According to r2SCAN, a Ru interstitial in Si (net spin 1 μB at charge +1 and 2 μB at charge 0) (remark: one charge would lose its carrier to a band; such values missed their lab check) has a reorganization energy in charge state +1, from the optimized geometry of charge state 0 of 0.02 eV, a dimensionless Huang–Rhys coupling constant S for the defect relaxing in charge state +1 from its charge 0 geometry of 0.82, an effective vibrational energy ħΩ of the charge +1 state along the +1/0 configuration coordinate of 22 meV, a reorganization energy in charge state 0, from the optimized geometry of charge state +1 of 0.02 eV, a dimensionless Huang–Rhys coupling constant S for the defect relaxing in charge state 0 from its charge +1 geometry of 0.82 and an effective vibrational energy ħΩ of the charge 0 state along the +1/0 configuration coordinate of 22 meV.